Computed values

When a 2D slab of MoTiTe4 (space group C2/m) (2L) is calculated with rev-vdW-DF2, the DOS within ~0.2 eV of EF is 0.677 states/eV per atom.
We ran WC on Al3InP4 (space group Cm) and found that its harmonic mean of the directional hole effective masses is 0.368 m₀.
When vanadium at the titanium position in TiSrO3 (space group Pm) (1/6 substitution) is calculated with HSE03, the calculated E_gap (HOMO-LUMO) is 1.687 eV, the total spin moment per cell is 1 Bohr magnetons and the largest on-site spin moment is 0.752 Bohr magnetons.
When the (001) surface of W2Ta (space group Fmmm) (20.3 Å thick layer) is calculated with WC (remark: doubtful: it includes the strain energy of another functional's geometry), the surface energy is 3.61 J/m².
When the (100) surface of Ag2Mo3 (space group C2/m) (13.6 Å thick layer) is calculated with DFT-PBEsol, the DOS within ~0.2 eV of EF is 0.705 states/eV per atom.
We ran DFT-PBE on the (001) surface of SnNiCu2 (space group Cmcm) (6.5 Å thick layer) and found that its average distance from each atom to its closest neighbor is 2.612 Å, its distance between the top and bottom atomic planes of the slab is 4.792 Å and its smallest interatomic separation is 2.576 Å.
We ran DFT-PBEsol on Hf2Ti2VN5 (space group Imm2) and found that its DOS within ~0.4 eV of EF is 0.501 states/eV per atom and its spin polarisation in the vicinity of the Fermi level is 5.89 %.
We ran SevenNet-0+D3(BJ) (machine-learned potential) on Zr4YLa3O14 (space group R-3m) and found that its ΔHf is -3.55 eV atom⁻¹.